{"compound": "InSbSe₃", "system": "point defect Hg(In) in a sheet, 1/4 substitution", "method": "EV93", "remark": "doubtful", "electron work function [eV]": 4.96}
{"compound": "rhombohedral Ga₇As₅Sb₂", "space_group": "R3m, rhombohedral", "method": "PET-OMat-S+D3(BJ) (machine-learned potential)", "Hill shear modulus [GPa]": 35.42, "E_Hill [GPa]": 88.71, "elastic stiffness coefficient c11 [GPa]": 112.4, "elastic stiffness coefficient c12 [GPa]": 35.88, "elastic stiffness coefficient c13 [GPa]": 29.55, "elastic stiffness coefficient c33 [GPa]": 122.4}
{"compound": "tetragonal HfGeO₄", "space_group": "I4₁/a, tetragonal", "system": "point defect Pb(Ge), 1/4 substitution", "method": "DFT-HSE06", "energy of substitution [eV]": 3.86}
{"compound": "rhombohedral YTi₂Ni₉", "space_group": "R3̄m, rhombohedral", "method": "DFT-r2SCAN", "electronic density of states near the Fermi level (within about 0.4 eV) [states/eV per atom]": 1.065, "Hill shear modulus [GPa]": 75.87, "E_Hill [GPa]": 200.3, "elastic stiffness coefficient c11 [GPa]": 298.1, "elastic stiffness coefficient c12 [GPa]": 137.9, "elastic stiffness coefficient c13 [GPa]": 117.7}
{"compound": "CoPt3Ni2Al6", "space_group": "C2/m", "method": "DFT-r2SCAN", "cell spin magnetic moment [μ_B]": 3.097, "largest local spin magnetic moment μ_spin [μ_B]": 1.460}
{"compound": "monoclinic Hf₃Zr₂CN₄", "space_group": "C2/m, monoclinic", "system": "point defect W(Zr), 1/6 substitution", "method": "DFT-r2SCAN", "energy of substitution [eV]": 3.08}
{"compound": "orthorhombic ordered MoS₁.₅Te₀.₅", "space_group": "Pmc2₁, orthorhombic", "system": "freestanding sheet, thickness 1 layer", "method": "DFT-HSE06", "remark": "doubtful", "VBM depth below vacuum [eV]": 6.46}
{"compound": "monoclinic PtPdSi", "space_group": "Cm, monoclinic", "system": "neutral point defect Vac(Pd) (11-fold site), 27-atom simulation cell, with respect to the elemental phases", "method": "DFT-r2SCAN", "remark": "doubtful: it includes the strain energy of another functional's geometry", "defect formation enthalpy ΔHf [eV]": 1.01}
{"compound": "tetragonal ScVFe₂", "space_group": "P4/mmm, tetragonal", "system": "(110) slab, slab thickness = 6.2 Å", "method": "PBEsol+SOC", "remark": "doubtful", "electron work function [eV]": 4.12}
{"compound": "beta-TaNO", "space_group": "P2₁/c, monoclinic", "system": "point defect Cr(Ta), 1/8 substitution", "method": "r²SCAN+rVV10", "cell spin magnetic moment [μ_B]": 1, "largest local spin magnetic moment μ_spin [μ_B]": 1.260}
{"compound": "Nb4AlC2As", "space_group": "P-6m2", "system": "(11-20) surface, 8.0 Å film", "method": "DFT-r2SCAN", "electron work function [eV]": 3.78}
{"compound": "tetragonal Sc₅Ir₄Pd", "space_group": "P4/mmm, tetragonal", "method": "DFT-PBEsol", "E_form [eV/atom]": -1.00}
{"compound": "monoclinic ordered Sc₂Ni₃Sn₁.₅Ge₀.₅", "space_group": "Pm, monoclinic", "method": "DFT-r2SCAN", "Sn–neighbour distance averaged over the 7 closest atoms [angstrom]": 2.749, "Ge–neighbour distance averaged over the 7 closest atoms [angstrom]": 2.548}
{"compound": "δ-AuSn", "space_group": "P63/mmc", "system": "Y substituting for Au, 1 in 16", "method": "DFT-HSE06", "remark": "doubtful: it includes the strain energy of another functional's geometry", "energy of substitution [eV]": -0.17}
{"compound": "4H-SiC", "space_group": "P6₃mc, hexagonal", "system": "neutral point defect Coᵢ, 72-atom simulation cell", "method": "r²SCAN+rVV10", "cell spin magnetic moment [μ_B]": 1, "largest local spin magnetic moment μ_spin [μ_B]": 0.685}
{"compound": "tetragonal Ta₃Mn", "space_group": "P4/mmm, tetragonal", "system": "(110) slab, slab thickness = 4.4 Å", "method": "HISS+SOC", "electronic density of states near the Fermi level (within about 0.2 eV) [states/eV per atom]": 0.621}